Calculated properties

When Sb2O2ICl in P-1, triclinic is calculated with HISS, the calculated HISS band gap is 3.26 eV and the calculated HISS minimum direct gap minus fundamental gap is 0.00 eV.
When Cd3IBr5 in P31m is calculated with HSE06+D3, the calculated minimum direct energy gap is 4.01 eV, the density ρ is 5.46 g cm⁻³ and the formation energy ΔE_cp relative to the most competing phases is 4 meV per atom.